DFT results

crystal & space group & system & functional & remark & minimum optical phonon frequency ω_min at the Γ point (imaginary modes negative) [cm⁻¹] \\
\hline
tetragonal Mo3Al2Cu3 & P-4m2 & - & PET-OMat-S (machine-learned potential) & - & 89.29 \\
cubic MoFe2Al & Fm-3m & - & DFT-r2SCAN & not the ground state; doubtful & 169.3 \\
Ga3AlAs2Sb2 & P3m1 & -3% biaxial strain in the (11-20) plane & DFT-PBEsol & - & 29.94 \\
tetragonal LaAgO & P4/nmm & - & DFT-PBEsol & - & 44.36 \\
tetragonal beryllium selenide & P4/nmm & - & rVV10 & - & 124.9 \\
cubic MgYZnGa & F-43m & keeping the MgYAuGa lattice & DFT-HSE06 & - & 121.5 \\
W2IrRu & I4/mmm & - & vdW-DF-cx & - & 129.5 \\
tetragonal LiRh2NiC & P4/mmm & keeping the MgRh2NiC lattice & MACE-MPA-0 (machine-learned potential) & - & 79.38 \\
TaPd6Al & P4/mmm & - & DFT-r2SCAN & - & 103.3 \\
trigonal HfZr2MoN4 & P3m1 & - & DFT-PBEsol & - & -45.34 \\
ZrHfNbN3 & P3m1 & - & PET-OMat-S (machine-learned potential) & - & 113.9 \\
orthorhombic silicon ditelluride & Ibam & (001) plane strained biaxially by +1.5% & vdW-DF3-opt1 & - & 43.82 \\